DFT results

Formula; System; Theory; Remark; O 1s BE (vs. E_vac of the adsorbate-free surface, one-point calibration to experiment) [eV]; O 1s relative binding energy (substrate line set to zero) [eV]; O 1s BE shift from the substrate line (initial-state part only) [eV]; Final-state relaxation term in BE(O 1s) − BE(substrate O 1s) [eV]
amorphous InGaZnO4 with 6.9 OH per nm²; "surface O atom (bonded to Ga and In, and to Sn of the adsorbate; 0.3 Å below the adsorbate-free surface's top heavy atom) beside the adsorbed product of the step O-SnBr3* + H2O → O-SnBr2(OH)* + HBr (earlier: SnBr4 binds at O-H and loses Br as HBr), coverage 0.86 per nm²"; r²SCAN ΔSCF on r²SCAN+rVV10 geometries; "its lab check passed, but had no case like this; one small patch, and a learned potential made the glass; the surface is metastable, as it has a lower form; the product may have lower forms"; 535.26; 0.71; 0.49; 0.22